| Compound | Space group | System | Method | Remark | Incompressibility [GPa] | observed |
|---|---|---|---|---|---|---|
| ZrCo7 | Fm-3m | - | DFT (PBEsol) | - | 198 | - |
| Ga2BiSbO8 | Immm | on the lattice of In2BiSbO8 | DFT (PBEsol) | - | 74 | - |
| SC16 GaAs | Pa-3 | - | GFN1-xTB (tight binding) | - | 55 | GaAs (F-43m): bulk modulus = 74.8 GPa (single crystal, 300 K, from single-crystal elastic constants) |
| rhombohedral SrBiFeTiO6 | R3 | - | PET-OMat-S (machine-learned potential) | not the ground state | 105 | - |
| Cr2PtPdNi2 | P4/mmm | - | PET-OMat-S (machine-learned potential) | not the ground state | 192 | - |
| tetragonal CoGaGe | P4/nmm | - | MACE-MPA-0 (machine-learned potential) | - | 119 | - |
| monoclinic La2AlLuO6 | Pm | - | MACE-MPA-0 (machine-learned potential) | - | 97 | - |
| tetragonal ZrRh8 | I4/mmm | - | PET-OMat-S (machine-learned potential) | - | 221 | - |
| trigonal SrCu2GeSb2 | P-3m1 | - | HSE06 hybrid DFT | - | 55 | - |
| tetragonal ZrPt2Ni | I4/mmm | - | r2SCAN meta-GGA | - | 220 | - |
| Ti4WC2N3 | R3m | - | PET-OMat-S (machine-learned potential) | - | 265 | - |
| cubic ScAg4Sn | F-43m | - | SevenNet-0 (machine-learned potential) | - | 83 | - |
| rhombohedral Sn4GeS4Se | R3m | - | PET-OMat-S (machine-learned potential) | - | 36 | - |
| cubic SrGeCl6 | Fm-3m | - | rev-vdW-DF2 | - | 25 | - |
| cubic WMg6 | Fm-3m | - | EAM (force field) | - | 56 | - |
| Sc2Ti2BiSb | I4mm | - | r2SCAN meta-GGA | - | 91 | - |
| monoclinic Cs3PSeS2 | Cm | Cm configuration, 33% heteroatomic pairs | PET-MAD-S 1.6 (machine-learned potential) | - | 15 | - |
| tetragonal Nb2TiMo | P4/mmm | constrained to the Nb2WMo lattice | DFT (PBEsol) | - | 187 | - |
| trigonal ZrHfSnTe6 | P3m1 | - | BEEF-vdW | - | 17 | - |
| trigonal RuAl3Co2 | P3m1 | - | PET-OMat-S (machine-learned potential) | - | 128 | - |
| orthorhombic WRu6Al5 | Cmmm | - | PET-OMat-S (machine-learned potential) | - | 218 | - |
| rhombohedral Cd3Zn2STe4 | R3m | - | Stillinger-Weber (force field) | - | 50 | - |
| monoclinic Fe3CoNi8 | C2/m | - | MEAM (force field) | - | 190 | - |
| trigonal CdZn2Te3 | P3m1 | - | Stillinger-Weber (force field) | - | 50 | - |
| rhombohedral Hf2PtS6 | R-3 | - | rev-vdW-DF2 | - | 36 | - |
| monoclinic NaLiCoS2 | Cm | - | PET-OMat-S (machine-learned potential) | - | 39 | - |
| rhombohedral Nb2GaC | R-3m | - | r2SCAN meta-GGA | - | 176 | - |
| Na3N | Pm-3m | - | WC | - | 25 | - |
| monoclinic Pb3GeSe4 | C2/m | - | rVV10 | - | 27 | - |
| orthorhombic YbRuSe3 | Pnma | - | DFT (PBEsol) | - | 83 | - |
| tetragonal BeHg2ZnTe4 | P-4m2 | - | r2SCAN meta-GGA | - | 47 | - |
| cubic LaCeMn2Al6 | Fm-3m | - | MACE-MPA-0 (machine-learned potential) | - | 96 | - |